[BEEF-vdW] InSbTe3 (Pnma, no. 62), free-standing 2D crystal, 3-layer slab: electron effective mass = 0.36 mₑ
[r2SCAN] W2S2SeTe (Cm, no. 8), free-standing 2D crystal, 2-layer slab: electron effective mass = 0.44 mₑ
[OFR2] Sr2CdO3 (Immm, no. 71): electron effective mass = 0.32 mₑ
[rev-vdW-DF2] Al3GaTeSeS2 (Cm, no. 8) (remark: doubtful): electron effective mass = 0.46 mₑ
[PBEsol+D3] LiCuGa2Se4 (I-42m, no. 121): electron effective mass = 0.11 mₑ
[LDA] CdSnGe2O6 (C2/c): electron effective mass = 0.92 mₑ
[r2SCAN] CdGaSbTe (R3m) (remark: doubtful: the gap is so narrow that the bands may be inverted): electron effective mass = 0.02 mₑ
[mTASK] SrTe3 (P-421m, no. 113): electron effective mass = 0.60 mₑ
[PBEsol] WO3 (P4/nmm) (remark: doubtful): electron effective mass = 0.24 mₑ; vs observed: WO3 (P21/c): electron mass = 0.9 m_e (298 K, approximate value)
[PBEsol] Pb4STe3 (P-1, no. 2) (remark: doubtful): electron effective mass = 0.12 mₑ
[r²SCAN+D3(BJ)] In2TeSe (Cm), sheet, 2 layers: electron effective mass = 0.37 mₑ
[r2SCAN] Ge2Sn2Se3Te (Amm2, no. 38): electron effective mass = 0.23 mₑ
[PBEsol] Sr6TeS4Se (C2/m) (remark: doubtful): electron effective mass = 0.40 mₑ
[r²SCAN+D3(BJ)] MgPSe3 (R-3), sheet, 2 layers (remark: doubtful: two programs disagree under rVV10): electron effective mass = 0.42 mₑ
[rVV10] Sn2PtS4Se2 (Cm, no. 8), free-standing 2D crystal, 2-layer slab: electron effective mass = 1.12 mₑ
[r²SCAN+D4] Ca10N4SeS3 (P1, no. 1): electron effective mass = 0.37 mₑ
[r2SCAN] GeI2 (R-3m, no. 166): electron effective mass = 0.31 mₑ
[PBEsol] KHBr2 (I4/mcm, no. 140): electron effective mass = 0.34 mₑ
[r2SCAN] Zn2ZrTi2SnO10 (Cm) (remark: doubtful): electron effective mass = 4.12 mₑ
[r²SCAN+D3(BJ)] HfTiSnS6 (P1, no. 1): electron effective mass = 0.70 mₑ
[LAK] PbO (Pnma, no. 62), free-standing 2D crystal, 2-layer slab: electron effective mass = 0.32 mₑ
[r2SCAN] Pb4CdTeSSe3 (Pm, no. 6): electron effective mass = 0.18 mₑ
[TPSS] CsK5S6 (Amm2, no. 38): electron effective mass = 0.53 mₑ
[MS1] CaSiN2 (I-42d, no. 122): electron effective mass = 1.27 mₑ